crystal & symmetry & case & theory & remark & result \\
\hline
ordered In₀.₅Al₀.₅N & I4̄2d & lead at the indium position, on 1 of 8 sublattice sites & GGA-PBE & - & ΔE_sub 2.12 eV \\
BiSbTe₃ & Cm & neutral antisite bismuth on the tellurium sublattice (site 2 of 9), 40-atom supercell, referenced to the pure elements & r2SCAN+D4 & doubtful: it includes the strain energy of another functional's geometry & defect formation energy 1.17 eV \\
InBP₂ & R3m & at a (0001) biaxial strain of -1%, indices referred to the ordered structure's axes & GGA-PBE & - & cell parameter a 3.646 Å; unit-cell parameter c 19.01 Å \\
ordered BaZr₀.₅Ti₀.₅O₃ & Amm2 & neutral antisite zirconium on the barium sublattice, 30-atom supercell, referenced to the pure elements & SevenNet-0 (machine-learned potential) & - & defect formation energy 2.50 eV \\
ordered Hf₀.₅Ti₀.₅O₂ & - & (100)-oriented film, roughly 8 Å in thickness, outermost O sites occupied by Se & HSE & - & calculated minimum direct band gap 3.949 eV \\
ordered CsNaTe₀.₅S₀.₅ & P4mm & neutral missing sulfur atom, calculated in a cell of 24 atoms & DFT-LDA & - & calculated largest Eg near the Fermi energy 1.201 eV; calculated HOMO-LUMO energy gap ΔEHL 0.596 eV \\
CdZnO2 & Pmc21 & (010) surface, 12.1 Å film & HSE06@PBE & - & E_vac − E_CBM 5.24 eV \\
gallium selenide (GaSe) & - & arsenic at the selenium position in a sheet, on 1 of 18 sublattice sites & GGA-PBEsol & doubtful: the moment doesn't fit the electron count, so bands are partly filled on this k-mesh & calculated largest Eg near the Fermi energy 1.258 eV; calculated HOMO-LUMO energy gap ΔEHL 0.000 eV \\